Computed values

Task: estimate the HSEsol result for the (001) surface of CuSbTe (Pnma) (9.0 Å film) (remark: doubtful).
Answer: vacuum work function 4.95 eV

Task: estimate the GGA-PBEsol result for an AlB2As3(100) slab (I-4m2) (film thickness 5.3 Å).
Answer: vacuum work function 4.89 eV

Task: estimate the GGA-PBEsol result for a V2Ti2O7(010) slab (C2/m) (film thickness 12.8 Å).
Answer: vacuum work function 4.64 eV

Task: estimate the r2SCAN+rVV10 result for a Ni2As(111) slab (Fm-3m) (film thickness 15.6 Å).
Answer: vacuum work function 4.88 eV